Simulation summary

Q: What does CCSD(T)//ωB97X-D3(BJ) give for the gas-phase dissociative ionization e⁻ + LaCl2(OSiMe3) → LaCl(OSiMe3) + Cl⁺ + 2 e⁻ (remark: not checked against measurements)?
A: The thermochemical threshold energy at 0 K is 18.14 eV.